{"formula": "bare, unpassivated amorphous InGaZnO4", "case": "surface Zn atom (bonded to 3 O, and to N of the adsorbate; 1.2 Å below the adsorbate-free surface's top heavy atom) beside reacted Ti(NMe2)4 (split into C6H18N3Ti (on O and Zn) and C2H6N (on Ga)), adsorption density 0.86 nm⁻²", "xc": "r²SCAN+rVV10", "remark": "one small patch, and a learned potential made the glass; other products may be lower", "shortest Zn-O bond distance [Å]": 1.88, "longest Zn–O bond [Å]": 2.14, "surface–adsorbate Zn–N bond length [Å]": 2.10}
{"formula": "(0001)-oriented wurtzite-phase ZnO, surface-hydroxylated to 5.6 bridging OH groups/nm²", "case": "surface Zn atom (bonded to 3 O, and to O of the adsorbate; 1.3 Å below the adsorbate-free surface's top heavy atom) beside intact adsorbed EtOH, adsorption density 0.92 nm⁻²", "xc": "r²SCAN+rVV10", "remark": "the slab has an unscreened polarization field; at best metastable, as a reacted form is lower; a bond of the surface opens", "shortest Zn-O bond distance [Å]": 1.95, "longest Zn–O bond [Å]": 1.99, "surface–adsorbate Zn–O bond length [Å]": 2.05}